Computed values

optB88-vdW//rev-vdW-DF2 gives *RuCl₄ + *B → *RuCl₃ + *BCl on Ru(0001) (remark: the same calculation in rev-vdW-DF2 missed its lab check; the saddle is only one stage's, and another may be higher; DFT didn't follow the whole path) an ETS − EIS, with the reactants adsorbed separately as the initial state of 0.64 eV.
RPBE//rev-vdW-DF2 predicts that the reaction TiF4* + AlI2* → AlFI2* + TiF3* on Al-terminated Al3Ti(110) has an ETS − EIS, with the reactants adsorbed separately as the initial state of 0.68 eV.
optB88-vdW//rev-vdW-DF2 gives *MoO(OH) + *H → *MoO + *H₂O on Mo(111) (remark: the same calculation in rev-vdW-DF2 missed its lab check; the saddle is only one stage's, and another may be higher; DFT didn't follow the whole path) an ETS − EIS, with the reactants adsorbed separately as the initial state of 2.00 eV.
optB88-vdW//rev-vdW-DF2 predicts that the reaction Ir(acac)3* + O* → Ir(acac)2* + CH3C(O)2CHC(CH3)O* on Ir(111) (acac: acetylacetonate) (remark: the same calculation in rev-vdW-DF2 missed its lab check; the path may rise further; the barrier may be far too high, as the path may not begin at the reactant's lowest pose; only an estimate, as no saddle converged) has an ETS − EIS, with the reactants adsorbed separately as the initial state of 1.70 eV.
RPBE//rev-vdW-DF2 predicts that the reaction tmeda* + O* → CH3N(CH3)CH2CHN(CH3)CH3* + OH* on Co(0001) (tmeda: tetramethylethylenediamine) (remark: a lower path, on which other bonds change too, may exist) has an ETS − EIS, with the reactants adsorbed separately as the initial state of 1.60 eV.
RPBE//rev-vdW-DF2 gives the elementary step AlH₃Cl* + NiCl* → AlH₂Cl* + NiHCl* on Al/Ni-terminated NiAl(110) an ETS − EIS, with the reactants adsorbed separately as the initial state of 0.40 eV.
RPBE//rev-vdW-DF2 predicts that the reaction H2* + Cl* → HCl* + H* on Si-terminated C54-TiSi2(111) (remark: DFT didn't follow the whole path) has an ETS − EIS, with the reactants adsorbed separately as the initial state of 0.95 eV.
RPBE//rev-vdW-DF2 predicts that the reaction WCl5* + H* → WCl4* + HCl* on W(110) (remark: the barrier may be far too high, as the path may not begin at the reactant's lowest pose; only an estimate, as no saddle converged) has an ETS − EIS, with the reactants adsorbed separately as the initial state of 2.26 eV.
optB88-vdW//rev-vdW-DF2 gives *CCHCHCHCCH₂CH₂CO + *O → *CCHCHCHCCHCH₂CO + *OH on Rh(211) (remark: the same calculation in rev-vdW-DF2 missed its lab check) an ETS − EIS, with the reactants adsorbed separately as the initial state of 1.38 eV.
rev-vdW-DF2 gives the elementary step Al(C₂H₅)₂* + RhCl(CO)₂* → Al(C₂H₅)₂Cl* + Rh(CO)₂* on Al/Rh-terminated RhAl(110) (remark: this method missed its lab check) an ETS − EIS, with the reactants adsorbed separately as the initial state of 0.24 eV.
optB88-vdW//rev-vdW-DF2 predicts that the reaction Al(C2H5)3F* + IrF5* → Al(C2H5)2F* + Ir(C2H5)F5* on Al/Ir-terminated IrAl(110) (remark: the same calculation in rev-vdW-DF2 missed its lab check; a bond is so stretched that an adsorbate may be little more than its pieces; a lower path, on which other bonds change too, may exist; a lower minimum lies just before the saddle; only an estimate, as no saddle converged; further bonds break past the saddle) has an ETS − EIS, with the reactants adsorbed separately as the initial state of 2.19 eV.
r²SCAN+rVV10//rev-vdW-DF2 predicts that the reaction CoCl2* + SiH3* → CoCl* + SiH3Cl* on Co/Si-terminated CoSi(100) (remark: the same calculation in rev-vdW-DF2 missed its lab check; the energy of spin polarization is rev-vdW-DF2's; the slab's lower magnetic state isn't used) has an ETS − EIS, with the reactants adsorbed separately as the initial state of 1.13 eV.
rev-vdW-DF2 gives the reaction of surface-bound Mo(NH)Cl₄ with one hydrogen adatom that leaves Mo(NH)Cl₃ and HCl adsorbed on the Mo/N-terminated (001) face of beta-phase Mo₂N (remark: this method missed its lab check; close to its periodic image, so may depend on the cell's size; only an estimate, as no saddle converged) an ETS − EIS, with the reactants adsorbed separately as the initial state of 3.09 eV.
r²SCAN+rVV10//rev-vdW-DF2 gives the Langmuir–Hinshelwood step NH₃* + Cl* → NH₂* + HCl* on the Ni-terminated (100) face of δ-Ni₂Si (lattice parameters b < a < c) (remark: the same calculation in rev-vdW-DF2 missed its lab check) an ETS − EIS, with the reactants adsorbed separately as the initial state of 1.43 eV.
optB88-vdW//rev-vdW-DF2 predicts that *CH₃CH(CH₃)NCHCNC(CH₂)CH₃ + *O → *CH₃CH(CH₃)NCHCNC(CH₂)CH₂ + *OH on Ni(111) (remark: the same calculation in rev-vdW-DF2 missed its lab check; the barrier may be too low, as DFT didn't follow the whole path) has an ETS − EIS, with the reactants adsorbed separately as the initial state of 1.22 eV.
RPBE//rev-vdW-DF2 predicts that the reaction MoO₂Br₂* + SiCl₃* → MoO₂Br* + SiBrCl₃* on the Si-terminated tetragonal MoSi₂(112) surface (remark: further bonds break past the saddle) has an ETS − EIS, with the reactants adsorbed separately as the initial state of 1.00 eV.
RPBE//rev-vdW-DF2 predicts that the reaction CoH(PF3)4* + H* → Co(PF3)4* + H2* on Al/Co-terminated CoAl(110) (remark: only an estimate, as no saddle converged) has an ETS − EIS, with the reactants adsorbed separately as the initial state of 1.08 eV.
r²SCAN+rVV10//rev-vdW-DF2 gives the reaction Ta(CH₃)₃Cl* + AlH(CH₃)₂Cl* → Ta(CH₃)₄Cl* + AlH(CH₃)Cl* on the Al-terminated Al₃Ta(110) surface (remark: the same calculation in rev-vdW-DF2 missed its lab check; close to its periodic image, so may depend on the cell's size) an ETS − EIS, with the reactants adsorbed separately as the initial state of 2.03 eV.
r²SCAN+rVV10//rev-vdW-DF2 predicts that the reaction SiCl* + H* → HCl* + Si* on Ru/Si-terminated CsCl-type RuSi(110) (remark: the same calculation in rev-vdW-DF2 missed its lab check) has an ETS − EIS, with the reactants adsorbed separately as the initial state of 1.81 eV.
optB88-vdW//rev-vdW-DF2 predicts that the reaction Mo(Cp)* + H* → Mo* + CpH* on Si-terminated Mo3Si(110) (remark: the same calculation in rev-vdW-DF2 missed its lab check; a lower minimum lies just before the saddle; only an estimate, as no saddle converged) has an ETS − EIS, with the reactants adsorbed separately as the initial state of 2.65 eV.